Hg<sub>5</sub>S<sub>2</sub>Se<sub>2</sub>Te (Imm2, No. 44) by PET-MAD-S 1.6 (machine-learned potential) => ΔH<sub>f</sub> -0.2 eV per atom
LaAu<sub>4</sub>Zn (F-43m, No. 216) by N12 => ΔH<sub>f</sub> -0.4 eV per atom
Mg<sub>6</sub>RhAg (I4/mmm, No. 139) by BLYP => ΔH<sub>f</sub> -0.3 eV per atom
Sr<sub>3</sub>CaAu<sub>4</sub>Sb<sub>4</sub> (Fmm2, No. 42) by GGA-PBEsol => ΔH<sub>f</sub> -0.8 eV per atom
ordered Ba<sub>0.5</sub>Sr<sub>0.5</sub> (P-6m2, No. 187) by DFT-LDA => ΔH<sub>f</sub> 0.0 eV per atom
Hf<sub>4</sub>RhIn (P4/mmm, No. 123) by MACE-MPA-0 (machine-learned potential) => ΔH<sub>f</sub> -0.4 eV per atom
CaMg2Au3 (P4/mmm) by RPA@r2SCAN => ΔH<sub>f</sub> -0.6 eV per atom
ScZr2Al (I-4m2) by optPBE-vdW => ΔH<sub>f</sub> -0.3 eV per atom
GaAl<sub>2</sub>PSb<sub>2</sub> (Imm2, No. 44) by PET-MAD-S 1.6 (machine-learned potential) => ΔH<sub>f</sub> -0.3 eV per atom
Sr<sub>3</sub>Ca<sub>5</sub>N<sub>4</sub>Se (Cm, No. 8) by WC (remark: doubtful: it includes the strain energy of another functional's geometry) => ΔH<sub>f</sub> -1.1 eV per atom
Li<sub>3</sub>SbS<sub>4</sub> (lithium tetrathioantimonate) (I-42m, No. 121) by GGA-PBEsol => ΔH<sub>f</sub> -0.9 eV per atom
InGaAs2 (Cm) by r2SCAN+D4 => ΔH<sub>f</sub> -0.4 eV per atom
MnNbAl (P6<sub>3</sub>/mmc, No. 194) by GGA-PBEsol => ΔH<sub>f</sub> -0.2 eV per atom
BaAgGa3 (I4mm) by MACE-MPA-0 (machine-learned potential) => ΔH<sub>f</sub> -0.4 eV per atom
NaHSe (sodium hydroselenide) (Ama2, No. 40) by PET-MAD-S 1.6 (machine-learned potential) => ΔH<sub>f</sub> -0.7 eV per atom [measured: NaHSe (phase not stated): formation enthalpy = -27.8 kcal/mol, or -0.402 eV/atom (298 K)]
NbV<sub>3</sub>Ni<sub>4</sub> (I4mm, No. 107) by DFT-LDA (remark: doubtful: it includes the strain energy of another functional's geometry) => ΔH<sub>f</sub> -0.1 eV per atom
NaAgSe (F-43m, No. 216) by GGA-PBEsol => ΔH<sub>f</sub> -0.5 eV per atom
Ag<sub>2</sub>Al<sub>3</sub> (P-3m1, No. 164) by MACE-MPA-0 (machine-learned potential) => ΔH<sub>f</sub> 0.0 eV per atom
K<sub>2</sub>NaI<sub>2</sub>Br (Immm, No. 71) by r²SCAN => ΔH<sub>f</sub> -1.8 eV per atom
Ti<sub>3</sub>Rh (Fm-3m, No. 225) by HSE (remark: not the ground state; doubtful: the cells may be in different spin or electronic states, so their differences needn't come from the stated change) => ΔH<sub>f</sub> -0.5 eV per atom
YLi<sub>4</sub>Ag (F-43m, No. 216) by optB86b-vdW => ΔH<sub>f</sub> 0.0 eV per atom
ordered Cd<sub>0.75</sub>Zn<sub>0.25</sub>O (Cmmm, No. 65) by revTPSS (remark: doubtful: it includes the strain energy of another functional's geometry) => ΔH<sub>f</sub> -1.1 eV per atom
LaRhP (I4<sub>1</sub>md, No. 109) by DFT-LDA => ΔH<sub>f</sub> -1.3 eV per atom
Ca<sub>2</sub>CdC<sub>3</sub>N<sub>6</sub> (C2/m, No. 12) by AM05 => ΔH<sub>f</sub> -0.6 eV per atom